Calculated properties

[DD-PBE0 on HSE06 geometries] beta-Si3N4 (space group P63/m), As on Si's site, charge -2, spin 1/2, about C1 symmetry, nucleus: N with 2 Si at 1.64 Å, 2.46 Å from the atom with the most spin (remark: this charge is never the stable one): isotropic part of the nitrogen-14 hyperfine tensor = 43.6 MHz, nitrogen-14 anisotropic hyperfine parameter (A∥ − a)/2 = 5.92 MHz, CQ(¹⁴N) = -1.49 MHz, integrated spin magnetization in the atom's Voronoi volume = 0.132 electrons